When SrCa2As2 [P-3m1, #164] is calculated with SevenNet-l3i5 (machine-learned potential), the bulk modulus is 37 GPa.
We ran DFT (PBEsol) on Sr3As2P [P-62m] and found that its bulk modulus is 45 GPa.